HSE06 (relaxed in HSE06) predicts that self-trapped holes (a peroxide at charge +2) in amorphous In-Ga-Zn oxide (In:Ga:Zn = 3:2:1) (mean over sites at the top of the valence band, Fermi level at the conduction band minimum, against the perfect film) (remark: a learned potential made the glass; not checked against measurements, and a related check on crystals missed) has a defect formation energy E^f[X^q] for q = +2 of 3.16 eV and a defect formation energy E^f[X^q] for q = +1 of 1.88 eV.
r2SCAN gives the bcc W(110) / about 10 Å of melt-quenched Ti3SiN4 / bcc W(110) junction (the lowest in energy of 3 small samples, listed from the bottom up, close-packed rows parallel) (remark: this method missed its lab check; a learned potential made the glass) an unrelaxed work of separation at the weakest rigid cut of 4.01 J/m^2, a work of separation with relaxation, at the weakest rigid cut of 2.43 J/m^2, a rigid-cut work of separation, lower W/Ti3SiN4 of 6.87 J/m^2 and a rigid work of separation between the Ti3SiN4 and the upper W of 5.84 J/m^2.
r²SCAN on HSE06 geometries predicts that the vacancy–P complex (Vac_{N}–P_{Si}) in beta-Si3N4 (P63/m) (charge +1, spin 1/2, on the N site with 3 Si at a mean 1.74 Å, about C1 symmetry, nucleus: Si with 4 N at 1.72 to 1.75 Å, 2.91 Å from the atom with the most spin) (remark: this charge is never the stable one) has a spin-up minus spin-down electron count in the atom's Voronoi cell of 0.011 electrons.
ωB97M-V/SMD//B3LYP-D4 gives NH3 attack on a SiF3-OSiH3 cluster representing SiO2 with Si–O bond rupture in aqueous medium (3 further explicit waters, etchant at 1 mol/L, associative path) (remark: this method missed its lab check) a Gibbs free energy barrier at 25 °C (largest rise from the reactants or any preceding minimum, including off-path minima) of 75.3 kJ/mol, a log10 of the per-bond transition state theory rate in s⁻¹ at 25 °C in 1 M etchant of -0.4 and a log k_2 (Eyring, per bond, k_2 in M⁻¹ s⁻¹, 25 °C, infinite dilution) of 6.9.